Simulation summary

Task: estimate the DFT-LDA result for CaSnZn₂O₄ (Pmm2) (remark: doubtful: it relaxed to a cell whose proportions differ from the given one's by over 8%).
Answer: heat of formation -1.95 eV per atom

Q: What does DFT-LDA give for Sc5ZrRu6 (Immm) (remark: doubtful: it includes the strain energy of another functional's geometry)?
A: The heat of formation is -0.59 eV per atom.

Task: estimate the PET-OMat-S (machine-learned potential) result for Hf₂Fe₃Sn (P6₃/mmc).
Answer: heat of formation -0.28 eV per atom

Q: What does DFT-LDA give for Mo3S2SeTe3 (Cm) (remark: doubtful: it includes the strain energy of another functional's geometry)?
A: The heat of formation is -0.56 eV per atom.

Task: estimate the GGA-PBEsol result for Cd4Zr3ScBi4 (I-42m).
Answer: heat of formation -0.31 eV per atom

Q: What does GGA-PBEsol give for ordered Ga₀.₇₅Al₀.₂₅P₀.₅Sb₀.₃₇₅As₀.₁₂₅ (Cm)?
A: The heat of formation is -0.26 eV per atom.

Q: What does SCAN+rVV10 give for Ag₄Cu₃ (I4/mmm) (remark: doubtful: it includes the strain energy of another functional's geometry)?
A: The heat of formation is 0.05 eV per atom.

Q: What does GGA-PBEsol give for Rb₄Hg₂O (C2/m)?
A: The heat of formation is -0.51 eV per atom.